Q: What does DD-r2SCAN give for Lu on Hf's site next to Lu on Hf's site in monoclinic HfO2 [P21/c] (net spin 1 μB at charge -1 and 0 μB at charge -2, in a metastable form at charge -1) (remark: one charge is never the lowest (negative U); the pair isn't bound at some charges; the host also self-traps holes; such values missed their lab check)?
A: The vertical optical ionization energy, hole to the valence band, initial charge state -1 is 2.55 eV.

Task: estimate the HSE06 result for interstitial B (B_{i}) in quartz (silica) [P3_221] (net spin 0 μB at charge -1 and 1 μB at charge -2, in a metastable form at charge -2) (remark: such energies were too low in their lab check).
Answer: Franck-Condon photoionization energy for electron release from charge -2 1.58 eV and vertical optical emission energy, defect to valence band, charge -2 before capture 6.24 eV

Q: What does HSE06 give for Ni on Ti's site in rutile TiO2 [P42/mnm] (net spin 2 μB at charge +2 and 1 μB at charge +1) (remark: the same atoms are lower as another defect; the spin is unsure; one charge is never the lowest (negative U); depends on the cell's size; the host also self-traps holes; such energies were too low in their lab check)?
A: The vertical optical ionization energy, hole to the valence band, initial charge state +2 is 1.47 eV.

Q: What does r2SCAN give for an O self-interstitial (O_{i}) in baddeleyite (zirconia) (net spin 1 μB at charge +1 and 0 μB at charge 0) (remark: one charge is never the lowest (negative U); the host also self-traps holes; such energies were too low in their lab check)?
A: The vertical optical ionization energy, hole to the valence band, initial charge state +1 is 1.93 eV.

Task: estimate the HSE06 result for the vacancy-Sc pair (VO–ScHf) in ordered Hf0.5Zr0.5O2 [Pc] (on the O site with 2 Hf + 2 Zr neighbours at a mean 2.19 Å, net spin 0 μB at charge -1 and 1 μB at charge -2) (remark: the pair isn't bound at some charges; such energies were too low in their lab check).
Answer: Franck-Condon photoionization energy for electron release from charge -2 1.11 eV

Task: estimate the HSE06 result for the C-Al pair (CSi–AlSi) in beta-silicon nitride [P6_3/m] (net spin 0 μB at charge -1 and 1 μB at charge -2) (remark: the pair isn't bound at some charges; such energies were too low in their lab check).
Answer: Franck-Condon photoionization energy for electron release from charge -2 2.49 eV and vertical optical emission energy, defect to valence band, charge -2 before capture 3.28 eV

Task: estimate the HISS result for an In-on-P antisite defect (InP) in indium phosphide (InP) (net spin 1 μB at charge -1 and 0 μB at charge -2) (remark: such values missed their lab check).
Answer: Franck-Condon photoionization energy for electron release from charge -2 0.52 eV and vertical optical emission energy, defect to valence band, charge -2 before capture 1.21 eV

Task: estimate the HSE06 result for N-site O (ON) in aluminum nitride (AlN) (net spin 0 μB at charge +1 and 1 μB at charge 0) (remark: one charge is never the lowest (negative U); such energies were too low in their lab check).
Answer: Franck-Condon photoionization energy for electron release from charge 0 1.85 eV and vertical optical emission energy, defect to valence band, charge 0 before capture 3.74 eV